Calculations on Er substituting for C in beta-SiC (charge state +3, off-site Er (interstitial–vacancy-like), free-carrier scattering neglected, defect concentration 1×10²⁰ cm⁻³) with PBEsol (partly with r2SCAN force constants) + T-matrix and Boltzmann transport (remark: the same calculation in r2SCAN missed its lab check on dopants that give free carriers; may not be converged in the phonon mesh; from a small supercell, whose images affect the defect strongly) yield a κL (300 K, defect mass perturbation only) of 160 W/(m·K).